Q: What does MACE-MPA-0 (machine-learned potential) give for the In2La3Mg3Pd(10-10) surface (P-62m) (6.6 Å film)?
A: The γ_surf is 0.80 J/m².